GGA-PBEsol run on La3Cd4 (space group Immm) finished: ΔH_f = -0.32 eV per atom
optB88-vdW run on Ag2Zn2AlGaS6 (space group P1) (remark: doubtful: it includes the strain energy of another functional's geometry) finished: ΔH_f = -0.82 eV per atom
r²SCAN run on orthorhombic Ag2 Cd1 S2 Se2 Sn1 (space group Ama2) finished: ΔH_f = -0.33 eV per atom
r2SCAN+rVV10 run on monoclinic Bi1 Ge1 S1 (space group C2/m) finished: ΔH_f = -0.18 eV per atom